First-principles data

Formula & System & Functional & Remark & Energy of the segregated solute minus that of the solute on a substitutional site in bulk Cu [eV] \\
\hline
Fe at the Cu(111)/TiN(111) coincidence interface with Ti-terminated TiN & substituting on the most compressed Cu site, one solute atom per 0.66 nm², matched at 4:3 surface cells, rotated by 30°, TiN strained by -2.4% and -2.4% & r²SCAN & not checked against measurements; an idealized interface, with no sites tried inside the TiN & -0.07 \\
Au at the Cu/TaN coincidence phase boundary, (111) plane of Cu against the Ta-terminated (0001) plane of WC-type TaN & most open Cu site, solute density 1/0.66 nm⁻², coincidence cell 4:3, twist 30°, ε(TaN) = -0.6%, -0.6% & r²SCAN & not checked against measurements; an idealized interface, with no sites tried inside the TaN & -0.03 \\
grain-boundary Ta in fcc Cu (Σ19 symmetric tilt, (331) plane, [1-10] axis) & Cu substitutional site, 3.5 Å off the boundary plane, 1 solute/1.11 nm² & r²SCAN & this method missed its lab check & 0.07 \\
Sc at the Cu(111)/β-Si3N4(0001) coincidence interface & substituting for Cu 0.3 Å from the interface plane, one solute atom per 0.50 nm², matched at 9:1 surface cells, rotated by 0°, Si3N4 strained by -0.3% and -0.3% & r²SCAN & not checked against measurements; an idealized interface, with no sites tried inside the Si3N4 & -0.91 \\
interfacial Ag in the Cu(111)/Al2O3(0001) coincidence interface (alpha polymorph of Al2O3, O-terminated) & most open Cu site, solute density 1/0.72 nm⁻², coincidence cell 13:4, twist 13.9°, ε(Al2O3) = -4.2%, -4.2% & r²SCAN & not checked against measurements; an idealized interface, with no sites tried inside the Al2O3; the host has moments that may be an artifact & -0.14 \\
In at the Cu(111)/Ti(0001) coincidence interface & substitutional solute on the most compressed Cu site, one solute atom per 0.66 nm² of interface, 4:3 surface-cell coincidence, in-plane rotation of 30°, in-plane strains of -0.6% and -0.6% in Ti & r²SCAN & not checked against measurements; an idealized interface, with no sites tried inside the Ti & -0.06 \\